PET-MAD-S 1.6 (machine-learned potential) run on Lu2AgLiTe4 in P2/m, No. 10 finished: energy of mixing from LiLuTe2 and AgLuTe2 in the P-3m1 structure = -1.839 meV/atom